BaSr₃Mg₂As₄ in Cm; HSE (remark: doubtful: it includes the strain energy of another functional's geometry); Ba₂MgAs₂–Sr₂MgAs₂ mixing energy (Cmc21 endmembers as reference) 15.89 meV/atom